With DFT-PBEsol, we obtain for AuSnSb2 (space group Cmmm) (at 2 GPa) a longest distance from Au to its first shell of neighbours of 2.919 Å and a change in volume of -2.614 %.